Relaxed structures from a DFT study of an Al vacancy near the interface of SiO2 on the polar faces of Al0.25Ga0.75N

They can include metastable forms and reference structures, such as a clean host or a free molecule. Learned potentials proposed many of the starting structures, and made any amorphous part.

A periodic cell (Al39Ga118H12N150O146Si66, net moment 1 μB), relaxed in HSE06:
531
Lattice="11.0371 11.4701 0 -11.9201 11.4701 0 0.8757 -0.6175 24.9292" pbc="T T T"
N -2.988 7.17 0.527
N -9.168 8.836 0.456
N 2.316 8.829 0.47
N -3.411 18.644 0.477
N -6.846 11.064 0.606
N 4.635 11.059 0.597
N -2.066 4.156 0.702
N 3.305 5.713 0.734
N 0.17 6.442 0.725
N -6.057 7.934 0.71
N 5.435 7.929 0.698
N -2.503 15.62 0.688
N -5.67 16.36 0.749
N 2.862 17.179 0.732
N -0.267 17.909 0.717
N 5.804 16.358 0.761
N -1.151 21.033 0.848
N -1.093 1.134 0.939
N 1.046 3.393 0.862
N -0.715 9.556 0.864
N -3.686 10.324 0.881
N 7.797 10.321 0.855
N -10.024 11.887 0.879
N 1.456 11.882 0.885
N -1.537 12.596 0.94
N -4.684 13.373 0.88
N 6.795 13.373 0.88
N 0.605 14.857 0.858
N -7.774 14.162 0.958
N 3.703 14.155 0.96
Ga -7.379 9.302 1.231
Ga 4.108 9.297 1.227
Ga -3.878 16.874 1.241
Ga -1.611 19.181 1.228
Ga -3.444 5.398 1.273
Ga 1.931 7.028 1.283
Ga -1.177 7.707 1.254
Ga -4.256 8.513 1.33
Ga 7.235 8.508 1.302
Al -10.412 10.065 1.282
Al 1.064 10.06 1.288
Ga -8.162 12.319 1.325
Ga 3.317 12.311 1.326
Ga -0.753 16.163 1.344
Ga 1.492 18.501 1.273
Ga -2.453 2.392 1.416
Ga 2.801 3.97 1.434
Ga -0.313 4.697 1.354
Al 5.032 6.17 1.381
Al 9.503 10.855 1.436
Ga -5.119 11.556 1.368
Ga 6.362 11.553 1.354
Ga -2.894 13.859 1.413
Ga 2.358 15.435 1.433
Al 4.586 17.64 1.388
Al 0.605 1.656 1.466
Al -1.978 10.851 1.456
Al 0.163 13.119 1.465
Ga -6 14.639 1.505
Ga 5.475 14.636 1.509
N -1.188 7.72 3.23
N -7.355 9.23 3.23
N 4.125 9.227 3.229
N 1.119 9.98 3.208
N -3.866 16.917 3.232
N -1.625 19.191 3.208
N 0.681 21.455 3.201
N 0.645 1.649 3.328
N -0.291 4.694 3.298
N -3.427 5.45 3.258
N 5.023 6.219 3.283
N 1.987 7.014 3.267
N -4.304 8.484 3.275
N 7.179 8.482 3.253
N -2.014 10.793 3.327
N 9.467 10.797 3.309
N -5.13 11.559 3.316
N 6.348 11.56 3.305
N -8.175 12.329 3.295
N 3.303 12.322 3.298
N 0.201 13.112 3.327
N -0.733 16.158 3.288
N 4.581 17.689 3.287
N 1.549 18.484 3.258
N 2.825 3.998 3.366
N -2.928 13.873 3.356
N 8.552 13.879 3.358
N -5.995 14.674 3.416
N 5.483 14.677 3.418
N 2.382 15.467 3.365
Ga -1.135 1.126 3.928
Ga -2.067 4.214 3.934
Al 3.276 5.75 3.911
Ga 0.182 6.483 3.89
Ga -2.947 7.223 3.908
Al -6.039 7.989 3.873
Al 5.442 7.989 3.864
Al 2.402 8.76 3.889
Ga -0.675 9.499 3.876
Ga -3.8 10.275 3.925
Ga 7.682 10.276 3.899
Ga -6.889 11.023 3.925
Ga 4.592 11.018 3.924
Ga -9.951 11.8 3.874
Ga 1.523 11.794 3.879
Ga -1.577 12.593 3.937
Ga 3.697 14.125 3.948
Ga 0.606 14.903 3.948
Ga -2.511 15.679 3.922
Al -5.579 16.445 3.912
Al 5.895 16.447 3.927
Al 2.838 17.219 3.91
Ga -0.257 17.95 3.868
Ga -3.385 18.688 3.878
Al 1.961 20.23 3.883
Ga -1.117 20.971 3.854
Ga 1.048 3.442 3.952
Ga -4.693 13.344 3.971
Ga 6.786 13.346 3.964
Ga -7.782 14.129 3.953
N 3.248 5.757 5.811
N -6.041 8.028 5.782
N 5.439 8.027 5.78
N 2.429 8.743 5.818
N -0.675 9.512 5.824
N -9.958 11.815 5.818
N 1.515 11.806 5.823
N -5.568 16.439 5.805
N 5.908 16.446 5.822
N 2.815 17.227 5.811
N -0.228 17.918 5.841
N -3.365 18.711 5.828
N 1.987 20.211 5.808
N -1.117 20.983 5.804
N 1.017 3.451 5.883
N -2.01 4.223 5.88
N 0.211 6.456 5.864
N -2.929 7.25 5.861
N -3.831 10.31 5.88
N 7.655 10.314 5.853
N -6.86 11.011 5.888
N 4.622 11.007 5.894
N -1.576 12.582 5.87
N 9.903 12.588 5.865
N -4.707 13.309 5.905
N 6.774 13.316 5.897
N -7.789 14.126 5.893
N 3.695 14.122 5.885
N 0.576 14.908 5.878
N -2.457 15.683 5.869
Al 1.952 6.99 6.43
Al -7.311 9.256 6.448
Ga 9.461 10.783 6.434
Ga 8.562 13.877 6.446
Ga 2.36 15.431 6.449
Al -0.713 16.164 6.444
Al 1.512 18.454 6.414
Ga -1.586 19.209 6.438
Ga 0.644 21.507 6.442
Ga 0.647 1.629 6.464
Ga 2.798 3.966 6.466
Al -0.269 4.703 6.468
Ga -3.376 5.468 6.522
Ga 5.03 6.234 6.474
Ga -1.148 7.747 6.478
Ga -4.281 8.509 6.499
Ga 7.217 8.51 6.456
Al 4.162 9.252 6.451
Ga 1.082 10.033 6.474
Ga -2.021 10.779 6.455
Al -5.132 11.557 6.483
Al 6.358 11.562 6.461
Ga -8.2 12.314 6.478
Ga 3.269 12.316 6.471
Ga 0.201 13.087 6.481
Ga -2.915 13.865 6.453
Ga -6.001 14.657 6.482
Ga 5.477 14.659 6.485
Ga -3.817 16.933 6.505
Ga 4.593 17.72 6.498
N 1.964 6.979 8.332
N -0.711 16.135 8.326
N 1.519 18.436 8.318
N 0.685 1.586 8.407
N 2.828 3.931 8.406
N -0.263 4.675 8.355
N -1.165 7.774 8.425
N 7.197 8.487 8.41
N -7.271 9.233 8.361
N 4.209 9.226 8.393
N -10.373 10.102 8.405
N 1.105 10.095 8.438
N -2.01 10.765 8.388
N 9.477 10.771 8.377
N -5.136 11.576 8.377
N 6.37 11.584 8.352
N -8.226 12.359 8.432
N 3.247 12.36 8.418
N 0.24 13.039 8.426
N -2.918 13.852 8.371
N 8.56 13.87 8.362
N -6.031 14.694 8.434
N 5.45 14.698 8.44
N 2.392 15.393 8.381
N -1.603 19.235 8.382
N -3.417 5.447 8.475
N -6.39 6.249 8.489
N 5.081 6.223 8.456
N -4.318 8.482 8.461
N -3.861 16.916 8.46
Ga 9.901 12.596 8.925
Al 3.697 14.148 8.93
Al -7.783 14.151 8.932
Ga -0.289 17.926 8.922
Ga 1.972 20.236 8.905
Ga -2.035 4.173 9.022
Ga 3.293 5.704 9.04
Ga 0.163 6.473 8.963
Al 5.496 7.975 9.042
Ga 2.412 8.768 8.964
Ga -3.792 10.283 8.996
Ga 7.69 10.284 8.974
Ga -6.894 11.044 9.017
Ga 4.598 11.057 8.956
Al -9.938 11.846 9.05
Ga -1.583 12.57 8.971
Ga -4.689 13.376 9.01
Ga 6.797 13.386 9.014
Ga 0.616 14.858 9.027
Ga -2.478 15.632 9.001
Ga 2.865 17.155 9.017
Ga -1.093 20.997 9.032
Ga 1.054 3.39 9.057
Ga -2.935 7.246 9.106
Al -6.028 8.009 9.146
Ga -0.665 9.546 9.105
Al 1.549 11.833 9.087
Al -5.578 16.413 9.121
Al 5.902 16.426 9.132
Ga -3.36 18.709 9.081
N 9.885 12.618 10.823
N -7.814 14.195 10.767
N 3.663 14.232 10.761
N -0.242 17.949 10.846
N 1.949 20.165 10.84
N -2.023 4.109 10.936
N 0.178 6.48 10.888
N 2.147 8.659 10.891
N -3.767 10.292 10.912
N 7.759 10.296 10.91
N 4.687 11.343 10.872
N -1.599 12.591 10.872
N -2.461 15.57 10.909
N 1.003 3.291 11.017
N 3.235 5.728 11.034
N -2.926 7.247 11.043
N 5.691 7.797 10.958
N -6.931 11.025 11.004
N -9.91 11.865 11.01
N 1.586 11.87 11.044
N -4.648 13.376 10.959
N 6.854 13.417 10.969
N 0.573 14.789 10.969
N 2.793 17.205 10.997
N -3.3 18.7 11.022
N -1.033 21.036 11.031
N -6.112 8.081 11.14
N -0.637 9.592 11.083
N -5.575 16.37 11.088
N 5.891 16.411 11.096
Al 1.471 18.431 11.149
Al 1.88 6.894 11.335
Ga 9.526 10.845 11.377
Ga -0.271 4.667 11.544
Ga -2.031 10.836 11.536
Ga -5.108 11.575 11.502
Ga -8.095 12.471 11.504
Al -2.881 13.838 11.536
Ga -0.701 16.14 11.508
Al 0.546 1.504 11.587
Ga 2.772 3.872 11.648
Al -7.508 9.336 11.642
Ga -10.261 10.054 11.581
Ga 6.473 11.615 11.556
Ga 3.351 12.541 11.57
Al 0.126 13.025 11.559
Al 8.615 13.845 11.556
Ga -6.079 14.528 11.566
Ga 5.395 14.562 11.558
Ga 2.322 15.388 11.631
Ga -3.729 16.868 11.631
Ga -3.302 5.416 11.654
Ga -1.133 7.76 11.745
Ga -4.239 8.546 11.68
Ga 7.354 8.543 11.7
Ga -1.517 19.199 11.72
Ga 5.005 6.157 11.824
Ga 1.151 10.104 11.797
Ga 4.549 17.693 11.801
O -6.886 13.447 13.024
O 4.572 13.454 13.016
O 0.109 0.715 13.118
O -8.795 9.741 13.099
H 2.833 3.797 13.173
O -0.216 12.47 13.176
O 8.873 13.507 13.231
O -2.626 13.614 13.23
H 2.368 15.28 13.154
O -0.557 16.603 13.248
H -1.315 19.345 13.237
O -0.107 5.176 13.275
H -0.969 7.838 13.268
O -4.989 11.414 13.274
O 6.485 11.401 13.309
O -2.799 5.243 13.374
O -3.956 8.935 13.449
O -3.243 16.722 13.354
O 7.49 8.903 13.464
O 1.736 9.752 13.473
O 4.954 6.102 13.639
O 4.504 17.523 13.63
O -2.4 11.057 13.708
Si -1.636 12.571 13.942
Si -3.982 10.43 14.024
Si 9.789 12.435 14.01
Si 7.393 10.369 14.128
O 8.955 11 14.082
Si -1.42 5.257 14.197
Si -1.861 16.697 14.172
O 3.176 7.76 14.517
Si 4.689 13.739 14.635
Si -6.758 13.753 14.634
O 2.797 19.167 14.636
Si -8.479 9.281 14.68
Si 2.66 9.294 14.697
O -5.573 14.883 14.741
O 3.985 10.232 14.759
O 5.862 14.884 14.756
Si 4.055 6.454 14.934
O -7.082 10.031 14.906
Si 3.655 17.823 14.966
O -8.214 14.235 15.147
O 3.213 14.187 15.119
O -1.851 18.012 15.148
O -1.344 4.005 15.206
O 2.95 5.283 15.209
O -1.446 6.56 15.192
O -1.808 15.468 15.211
O 2.507 16.698 15.234
O -0.79 1.471 15.47
O 6.582 10.302 15.543
O -4.562 10.512 15.544
O -6.366 12.489 15.545
O 5.089 12.482 15.543
O -1.333 12.932 15.485
O 1.134 3.284 15.669
O 0.655 14.72 15.705
Si 2.661 3.808 15.809
O -9.588 9.574 15.817
Si -6.114 10.926 15.84
Si 5.073 10.88 15.771
Si 2.191 15.221 15.819
O -4.22 17.08 15.841
O -3.793 5.594 15.881
Si -0.423 2.968 15.993
Si -0.909 14.423 16.014
Si 6.618 15.547 16.041
Si -4.862 15.578 16.033
O 1.869 9.374 16.096
Si -3.016 18.139 16.242
O -6.493 6.561 16.347
Si -2.598 6.661 16.303
O 4.94 6.67 16.322
O 8.614 8.268 16.451
O -2.917 8.25 16.573
O -1.006 21.111 16.583
O -0.635 9.622 16.735
O -3.868 14.515 16.735
O 7.656 14.493 16.679
O 5.436 15.723 17.138
O -6.084 15.809 17.073
Si 0.505 20.867 17.141
Si 0.859 9.327 17.328
Si 9.456 9.397 17.265
O 4.57 10.548 17.27
O -6.583 10.57 17.337
O 2.915 3.856 17.379
Si -2.09 9.378 17.411
O 2.497 15.249 17.383
O 8.576 10.741 17.494
O -0.906 3.047 17.553
Si 5.505 5.824 17.623
O -1.379 14.529 17.572
O -2.949 10.732 17.673
Si 5.09 17.21 17.672
O -2.525 17.65 17.706
O -2.081 6.15 17.751
O 0.62 19.408 17.884
Si -2.469 2.949 18.025
O 0.917 7.875 18.075
Si -2.935 14.452 18.067
O -10.108 10.541 18.229
O 6.851 6.311 18.443
O 1.299 10.491 18.385
O -4.619 6.247 18.505
O 4.332 5.665 18.716
O 3.895 17.071 18.74
Si 3.093 4.619 18.766
Si 4.793 10.978 18.812
Si 7.931 11.471 18.813
O 8.324 13.026 18.778
Si 2.627 16.058 18.751
O -2.072 20.409 18.773
Si -3.11 5.737 18.93
O -1.695 8.921 18.919
Si -6.595 11.007 18.891
O 6.355 11.306 18.94
O -3.133 13.074 18.866
Si -3.568 17.269 18.885
O -2.961 4.124 19.043
Si -3.515 11.52 18.991
O 1.326 17 18.958
O 1.782 5.505 19.091
O 3.969 12.348 19.114
O -7.487 12.352 19.071
O -3.422 15.658 19.05
O -5.083 11.397 19.218
Si 0.894 18.531 19.248
Si 1.315 7.02 19.399
O 3.385 3.409 19.783
O -7.108 9.734 19.77
O 4.365 9.721 19.768
Si -10.303 11.089 19.758
O 2.859 14.873 19.811
Si 1.166 11.068 19.896
O 2.074 1.154 19.986
O 2.125 19.252 20.002
O 2.549 7.788 20.098
Si 9.874 9.861 20.111
O 8.552 10.769 20.138
O 1.604 12.615 20.068
Si -8.361 13.304 20.063
Si 3.087 13.302 20.099
O 11.108 10.896 20.156
O -3.081 17.989 20.241
O -0.406 18.39 20.225
O -2.628 6.432 20.302
Si -1.613 9.836 20.261
O -2.875 10.826 20.309
O 0.043 6.845 20.398
O -0.352 10.83 20.362
Si -8.272 9.088 20.7
Si 3.233 9.095 20.752
O -9.429 10.214 20.796
O 2.11 10.245 20.91
Si -1.799 18.619 21.006
Si -1.381 7.091 21.098
O -1.971 20.212 21.257
O -1.575 8.678 21.366
O -7.578 13.334 21.472
O 3.898 13.363 21.494
O -6.125 11.209 22.106
O 5.372 11.226 22.087
O -7.865 8.65 22.216
O 3.658 8.664 22.268
O -1.857 17.948 22.511
O -1.437 6.439 22.605
Si -6.672 12.628 22.585
Si 4.806 12.631 22.587
O 5.365 4.205 23.235
O -5.356 8.637 23.184
O 6.159 8.639 23.182
O 4.923 15.684 23.232
O 0.002 4.291 23.302
O 1.58 7.305 23.274
O -0.45 15.779 23.288
O 1.119 18.785 23.27
O -1.258 1.923 23.397
O -2.696 4.096 23.413
O 2.77 4.698 23.365
O -4.102 6.246 23.434
O 7.404 6.259 23.404
O -5.482 13.417 23.357
O -1.685 13.389 23.386
O 5.986 13.42 23.377
O -3.132 15.563 23.394
O 2.324 16.166 23.359
O 1.561 0.874 23.521
Ga -5.452 10.377 23.544
Ga 6.032 10.38 23.527
O 1.118 12.327 23.525
O 4.685 6.616 23.564
O -2.783 8.318 23.64
O 8.741 8.335 23.581
Si 2.723 8.369 23.579
O 10.351 10.348 23.642
O -3.708 10.899 23.606
O 7.777 10.91 23.59
O 4.222 18.092 23.568
Si 2.272 19.845 23.555
Ga 1.208 5.568 23.698
Si -2.552 6.733 23.73
O 2.021 9.846 23.723
O -9.441 9.865 23.693
O -1.141 10.33 23.652
O -7.784 12.139 23.736
O 3.697 12.109 23.731
Ga -4.895 15.185 23.724
Ga 6.578 15.19 23.736
Ga 0.767 17.041 23.69
Si -2.96 18.22 23.666
Si -1.261 3.466 23.814
Si -1.698 14.931 23.8
Ga -0.184 0.593 23.887
Si 4.218 5.08 23.863
Si -5.34 7.24 23.865
Si 6.159 7.237 23.852
Ga -0.629 12.046 23.887
Si 3.771 16.549 23.861
Si -2.611 9.847 24.043
Si 8.878 9.858 24.016
Si -9.184 11.418 24.051
Si 2.293 11.402 24.055
H 1.948 2.76 24.768
H 0.105 9.037 24.775
H -3.844 12.72 24.786
H 7.637 12.727 24.786
H 1.51 14.218 24.764
H -0.328 20.515 24.759
H -6.808 13.577 24.874
H 4.677 13.569 24.876
